DFT results

| compound | space group | system | theory | remark | result |
|---|---|---|---|---|---|
| Sr2CaTi3O9 | P4/mmm | (110) surface | band alignment (HSE06, as a correction to r2SCAN+rVV10) | about 1.5 eV less on a face of like energy; the crystal distorts in a learned potential | E(O₂/H₂O) − EV (HSE06, pH 7) 1.92 eV |
| Ca5In2Sb6 | Pbam | (110) surface | band alignment (HSE06, as a correction to r2SCAN+rVV10) | about 1.0 eV more on a face of like energy | E(O₂/H₂O) − EV (HSE06, pH 7) -1.74 eV; lower of the HER and OER driving forces at pH 7 for the most stable facet (HSE06) -1.74 eV |